Computed values

Within r2SCAN with semicore states, an O atom (bonded to 3 In and 1 Zn at 1.93 to 2.48 Å) in amorphous indium-zinc oxide (1:1 In:Zn) (defect-free, melt-quenched sample 1) (remark: such values missed their lab check; a learned potential made the glass) is found to have a quadrupole coupling C_Q of ¹⁷O of -2.06 MHz.

Within HSE06 ΔSCF on r2SCAN+rVV10 geometries, a Si atom (in a molecule with no bond to the surface; bonded to 4 O) of intact adsorbed Si(OEt)4 on SiO₂ (amorphous, 4.1 surface OH per nm²) (areal coverage of 0.69 per square nanometer) (remark: its lab check passed, but had no case like this; one small patch, and a learned potential made the glass; the surface is metastable, as it has a lower form) is found to have a core-level Si 2p3/2 binding energy (from the vacuum level of the adsorbate-free surface, calibrated to one measured line) of 108.04 eV and a core-level Si 2p3/2 binding-energy shift (relative to the substrate's own line) of -0.87 eV.

A vacancy of N in wurtzite AlN (space group P63mc) (charge 0, spin 1/2, about Cs symmetry) was studied in HSE06, where its net spin on all the Al atoms equals 0.72 electrons and its net spin on all the N atoms equals 0.28 electrons.

An N atom (bonded to 2 C and Si, and to Ti of the surface) of intact adsorbed SiMe2(NMe2)2 on TiSi₂(001) (Strukturbericht C54, clean surface) (areal coverage of 0.64 per square nanometer) was studied in r2SCAN ΔSCF on r2SCAN+rVV10 geometries (remark: not checked against measurements; the thin slab distorts; the surface is metastable, as it has a lower form), where its initial-state part of the N 1s shift (relative to N bonded to 2 C and Si in gaseous SiMe2(NMe2)2, after adding the adsorbate-free surface's work function) equals 2.15 eV.

the reaction Ti(N(CH3)2)2Cl2* → Ti(N(CH3)2)Cl2* + N(CH3)2* on N/Ti-terminated TiN(100) was studied in harmonic transition-state theory on rev-vdW-DF2 (remark: this method missed its lab check on barriers), where its log10 of the forward rate constant in s⁻¹ (200 °C) equals -3.3, its log10 of the forward rate constant in s⁻¹ (300 °C) equals -0.3, its log10 of the forward rate constant in s⁻¹ (400 °C) equals 1.8, its log10 of the backward rate constant in s⁻¹ (300 °C, per site at unit coverages) equals 6.3 and its log10 of the reaction probability per collision from the gas (300 °C) equals 0.0.

Within harmonic transition-state theory on r2SCAN+rVV10//rev-vdW-DF2, the reaction NH3* + Cl* → NH2* + HCl* on Hf/N-terminated HfN(100) (remark: the same calculation in rev-vdW-DF2 missed its lab check on barriers; the program warned about an electronic state; freeing the products takes more than this barrier; a lower minimum lies just before the saddle; a reactant or product has no intact minimum) is found to have a log10 of the forward rate constant in s⁻¹ (200 °C, per site at unit coverages) of -8.6, a log10 of the forward rate constant in s⁻¹ (300 °C, per site at unit coverages) of -5.0 and a log10 of the forward rate constant in s⁻¹ (400 °C, per site at unit coverages) of -2.4.

Within RPA+rSE@PBEsol//r2SCAN+rVV10, TiCl₄-adsorbed hydroxylated α-Al₂O₃ (0001) surface, 15.3 bridging OH groups/nm² (adsorbed as the whole molecule, 0.73 per square nanometre) (remark: not checked against measurements) is found to have an adsorption energy (negative if bound) of -1.58 eV.

An O atom (bonded to 2 In and 2 Zn at 1.92 to 2.59 Å) in amorphous indium-zinc oxide (1:2 In:Zn) (defect-free, melt-quenched sample 2) was studied in r²SCAN (remark: such values missed their lab check; a learned potential made the glass), where its quadrupole coupling C_Q of ¹⁷O equals 2.02 MHz and its field-gradient asymmetry η equals 0.07.